{"formula": "ZrBaF6(100) slab", "sg": "Fm-3m", "xc": "r2SCAN", "ionization energy [eV]": 9.30}
{"formula": "Be2SiC2", "sg": "P-4m2", "case": "(100) surface", "xc": "r2SCAN+rVV10", "ionization energy [eV]": 4.00}